Calculations on Zr2WSiO8 [R3m] (+2.25% uniaxial strain along [0001]) with PBEsol yield a volume of 26.0 Å³/atom.

Calculations on Ta2MoHg [Fm-3m] with LDA yield a lowest optical phonon at the zone centre (negative if imaginary) of 117.0 cm⁻¹.

Calculations on ordered Ga0.25Al0.75N [P-43m] with r²SCAN yield a mean electron mass of 0.45 m_e.

Calculations on NaZnHBr2 [Pmmm] with PBE yield a mean electron mass of 0.68 m_e.